{"formula": "tungsten (W)", "sg": "Im-3m, cubic", "case": "random substitution of tungsten by niobium, 25.0 per 100 lattice sites", "xc": "r2SCAN on PBEsol geometries", "approximate relative contribution of tungsten to the PDOS at EF [%]": 73, "approximate relative contribution of niobium to the PDOS at EF [%]": 27}
{"formula": "a-In-Ga-O (cation ratio In:Ga = 2:1)", "case": "O atom (bonded to 2 In and 1 Ga; 3.20 Å from the defect) at an O vacancy holding one H (charge +1; as H on metal; the missing O was bonded to 4 In; nearest metals In at 2.2 Å, In at 2.2 Å, In at 2.4 Å, In at 2.6 Å and In at 3.6 Å)", "xc": "DFT-r2SCAN", "remark": "such values missed their lab check; a learned potential made the glass", "¹⁷O quadrupole coupling constant (C_Q) [MHz]": 3.84, "electric field gradient asymmetry parameter": 0.89}
{"formula": "theta-alumina", "sg": "C2/m, monoclinic", "case": "gallium–nitrogen complex (Ga_{Al}–N_{O}), in its lowest form at each charge", "xc": "DD-r2SCAN", "remark": "the supercell may bias an open shell's anisotropy; not checked against measurements", "rate of change of formation energy with (001) in-plane biaxial tensile strain at charge 0 [meV/%]": -124, "∂E_form/∂ε for [100] uniaxial loading with free lateral relaxation, tensile strain positive, charge 0 [meV/%]": -41}
{"formula": "bond scission of adsorbed Al(C2H5)F that gives AlF* and C2H5* on the Al-terminated (100) surface of NiAl", "xc": "harmonic transition-state theory on rev-vdW-DF2", "remark": "this method missed its lab check on barriers", "log10 of the forward rate coefficient in s⁻¹ at 200 °C": 7.9, "log10 of the forward rate coefficient in s⁻¹ at 300 °C": 8.7, "log10 of the forward rate coefficient in s⁻¹ at 400 °C": 9.2, "log10 of the reverse rate coefficient in s⁻¹ per surface site at 300 °C, for unit coverages of the reacting species": 5.2}
{"formula": "a-Ga-Zn-O (cation ratio Ga:Zn = 1:5)", "case": "O atom (bonded to 1 Ga and 3 Zn; 2.64 Å from the defect) at an O vacancy with one H 2.3 Å away (charge -1; as H on metal; the missing O was bonded to 2 Ga and 1 Zn; the metals nearest to the vacant site are Ga at 1.6 Å, Ga at 1.8 Å, Zn at 2.5 Å, Zn at 2.9 Å and Zn at 3.3 Å)", "xc": "HSE06 on r2SCAN geometries", "remark": "such values missed their lab check; a learned potential made the glass; metals trap two of the electrons, and in HSE06 such forms are almost never as stable as charge +1", "¹⁷O quadrupole coupling constant (C_Q) [MHz]": -0.88}
{"formula": "adsorbate-free Cu(100)", "case": "N atom (in FN; bonded to F, and to 4 Cu of the surface) of reacted NF3 (split into FN (on Cu) and 2 × F (on Cu)), coverage 0.99 per nm²", "xc": "r2SCAN on r2SCAN+rVV10 geometries", "remark": "other products may be lower", "Bader charge on N in the ground state [e]": -0.55, "net Bader charge of the core-ionized nitrogen atom, core-hole charge included [e]": -0.60, "adsorbate's uptake of Bader electrons in response to core ionisation (overstates the charge transfer)": 0.93}
{"formula": "ordered Hf0.5Zr0.5O2", "sg": "Pc, monoclinic", "case": "germanium substituting for hafnium (Ge_{Hf}), net spin 0 μB at charge 0 and 1 μB at charge -1", "xc": "DD-r2SCAN", "remark": "one charge is never the lowest (negative U); one vibration describes it poorly; the host also self-traps holes; from an extrapolated curve; such barriers missed their lab check, and real ones can be far lower", "Marcus activation energy for hole capture by the defect in charge state -1 [eV]": 0.83}
{"formula": "COOH adsorbed on Ir(111) precovered with 1.9 acac per nm²", "case": "1.61 nm² cell, acac: acetylacetonate", "xc": "rev-vdW-DF2", "remark": "this method missed its lab check on clean surfaces", "ΔEf (vs. H2O(g), CH4(g), H2(g)) [eV]": 0.81}
{"formula": "an O vacancy near the interface of HfO2 on Si(001)", "case": "2.7 Å into the amorphous HfO2 from interface 1, the upper (001) face of Si against HfO2, total charge 0, reaction: the O vacancy + H2 → 2 H on its cations", "xc": "r2SCAN+rVV10", "remark": "one path at one site in one model; the H2 is bound to the site; a doubtful saddle; no saddle lies above both ends; not checked against measurements", "energy of the transition state relative to the final state [eV]": 2.07}
{"formula": "InMe3 adsorbed on bare 4H-SiC(11-20)", "case": "coverage 0.93 per nm², reacted: split into InCH3 (on C and Si), CH3 (on Si) and CH3 (on C), 2 In-C bonds opened", "xc": "r2SCAN+rVV10", "remark": "this method missed its lab check; other products may be lower", "ΔE_ads, reactive, from the gas phase (exothermic < 0) [eV]": -5.30}
{"formula": "zinc-blende Si0.5Ge0.5", "case": "cadmium substituting for silicon (Cd_{Si}), an ordered alloy, charge 0, spin 1, about C3v symmetry", "xc": "PBEsol on HSE06 geometries", "remark": "the ground state is unsure; probably depends on the cell's size", "integrated spin density summed over all Cd sites [electrons]": 0.14, "integrated spin density summed over all Ge sites [electrons]": 1.14, "integrated spin density summed over all Si sites [electrons]": 0.72}
{"formula": "V_O near the a-HfO2/a-Al2O3 interface", "case": "1.9 Å into the amorphous HfO2 from interface 1, total charge +2, reaction: H in the O vacancy + H on a nearby anion → the vacancy + H2", "xc": "DFT-HSE06", "remark": "one path at one site in one model; the vacancy has moved by the end; the reactants have a lower arrangement; not checked against measurements", "ΔE_rxn [eV]": -1.78}
{"formula": "a single Zn adatom on bare TaC(100)", "xc": "r2SCAN+rVV10", "nearest C neighbor distance at the minimum-energy binding site [angstrom]": 2.30, "vertical adatom height in the most favourable adsorption site, referenced to the clean surface's outermost atom [angstrom]": 2.11, "Bader charge at the lowest-energy site [e]": -0.02, "Hirshfeld spin moment (absolute value) of the adsorbed atom at its global-minimum adsorption site [Bohr magnetons]": 0.00}
{"formula": "reaction Zr(N(CH3)2)3Cp(g) + Si2Cl6(g) + 4 H2(g) → ZrSi2(s) + 3 CH3NCH2(g) + 5/2 C2H4(g) + 6 HCl(g)", "xc": "rev-vdW-DF2", "remark": "this method missed its lab check, putting depositions too far uphill", "electronic contribution to the reaction energy [eV]": 8.37, "free energy of reaction, ΔGr, at 200 °C and a partial pressure of 1 bar for each gas [eV]": 3.92, "free energy of reaction, ΔGr, at 300 °C and a partial pressure of 1 bar for each gas [eV]": 3.04, "free energy of reaction, ΔGr, at 400 °C and a partial pressure of 1 bar for each gas [eV]": 2.16}
{"formula": "protonolysis reaction NiCl2(g) + HI(g) → NiClI(g) + HCl(g)", "xc": "transition-state theory with Eckart tunneling on PW6B95-D3(BJ)//ωB97X-D3(BJ)", "remark": "the same calculation in ωB97M-V missed its lab check on rates; overstated, as the saddle lies below the reactants", "log₁₀ of the second-order rate constant (cm³ molecule⁻¹ s⁻¹) in the infinite-pressure limit at 100 °C": -9.6, "log₁₀ of the second-order rate constant (cm³ molecule⁻¹ s⁻¹) in the infinite-pressure limit at 200 °C": -9.6, "log₁₀ of the second-order rate constant (cm³ molecule⁻¹ s⁻¹) in the infinite-pressure limit at 300 °C": -9.7, "log₁₀ of the second-order rate constant (cm³ molecule⁻¹ s⁻¹) in the infinite-pressure limit at 400 °C": -9.9}
{"formula": "α-cristobalite SiO2(101) with single silanols (one OH per surface Si) at 4.9 per nm²", "case": "reaction O-H* + Mn(EtCp)2 → O-Mn(EtCp)* + EtCpH (first ligand exchange), 1.63 nm² cell", "xc": "rev-vdW-DF2//r2SCAN+rVV10", "remark": "r2SCAN+rVV10 missed its lab check on barriers; a higher saddle may lie on the way; a spin crossing wasn't calculated; the path ends above the lowest product, and the step's own rise may be far lower", "overall energy barrier including desorption (largest rise from any state to a later one) [eV]": 1.76}
{"formula": "the reaction Al(hfac)(CH3)2* → Al(hfac)(CH3)* + CH3* on Rh(100)", "case": "hfac: hexafluoroacetylacetonate", "xc": "RPBE//rev-vdW-DF2", "remark": "this method puts whole depositions too far uphill", "reaction energy with each species adsorbed separately [eV]": -0.86}
{"formula": "biaxially strained (−3.0%) clean Ge(001)-(2×1)", "case": "reaction Si2H6(g) → SiH3* + SiH3* (dissociative adsorption; the two halves go to the two atoms of one dimer) at whichever two nearby dimer atoms give the lowest path (bare Ge and bare Ge), 2.41 nm² cell", "xc": "rev-vdW-DF2//r2SCAN+rVV10", "remark": "r2SCAN+rVV10 missed its lab check on barriers; a lower path may exist", "Ea (relative to the adsorbed state) [eV]": 1.05, "ETS − E(separated reactants) [eV]": 0.60, "ΔE‡_rev [eV]": 2.17, "overall kinetic barrier (largest cumulative energy climb between any state and a later one) [eV]": 1.05}
{"formula": "hydroxylated monoclinic ZrO2 (-111) facet with 4.5 μ-OH groups per nm²", "case": "surface Zr atom (bonded to 6 O, and to S of the adsorbate; 1.6 Å below the adsorbate-free surface's top heavy atom) beside intact adsorbed HexSH, coverage 0.75 per nm²", "xc": "r2SCAN ΔSCF on r2SCAN+rVV10 geometries", "remark": "its lab check passed, but had no case like this; its calibration, in a metal, may not carry over; at best metastable, as a reacted form is lower; less sure for a transition metal in a compound", "Zr 3d5/2 binding energy (referenced to the vacuum level of the adsorbate-free surface, calibrated to one measured line) [eV]": 185.82}
{"formula": "hafnium nitride (HfN)", "sg": "Fm-3m, cubic", "case": "V_N–C complex, C next to 6 Hf, including the vacancy's formation, C taken from diamond, removed N referred to the pure element", "xc": "DFT-r2SCAN", "remark": "not checked against measurements", "E_sol (no ZPE) [eV]": 1.03}
{"formula": "layered hexagonal (held flat) AlN with Ca on 8.33% of the cation sites and Ti on 8.33% of the cation sites", "case": "clamped to the wurtzite phase's (0001) plane at +1% biaxial strain, one quasi-random Al40Ca4Ti4N48 cell", "xc": "r2SCAN+rVV10", "Bader charge of Al (average) [e]": 2.52, "Bader charge of Ca (average) [e]": 1.35, "Bader charge of Ti (average) [e]": 2.06, "Bader charge of N (average) [e]": -2.38}
{"formula": "ZB indium phosphide", "case": "sulfur–vacancy complex (S_{P}–V_{In}), charge 0, spin 1, about Cs symmetry", "xc": "DD-PBE0 on HSE06 geometries", "remark": "the ground state is unsure", "integrated spin density summed over all In sites [electrons]": 0.09, "integrated spin density summed over all P sites [electrons]": 1.90, "integrated spin density summed over all S sites [electrons]": 0.01}
{"formula": "interstitial N2 in amorphous Ga-Zn-O (Ga:Zn = 1:2)", "case": "mean over sites beside voids", "xc": "HISS + transition-state theory with r2SCAN prefactors", "remark": "a learned potential made the glass; not checked against measurements; a lower hop is often missed; one hop doesn't show how mobile it is", "log10 of the lowest-barrier hop rate per second for N2 migration, charge 0, at 100 °C": -10.9, "log10 of the lowest-barrier hop rate per second for N2 migration, charge 0, at 250 °C": -4.4, "log10 of the lowest-barrier hop rate per second for N2 migration, charge 0, at 400 °C": -0.8}
{"formula": "Ir substituting for one Mo atom 0.7 Å beneath the stepped Mo(321) surface", "xc": "RPBE on rescaled rev-vdW-DF2 geometries", "remark": "the same calculation in rev-vdW-DF2 missed its lab check on pure metals", "energy to replace one molybdenum atom with iridium using the elemental solids as reservoirs [eV]": -0.47, "E_seg (vs. equivalent site 4.0 Å deep, negative when this site is preferred) [eV]": -0.71}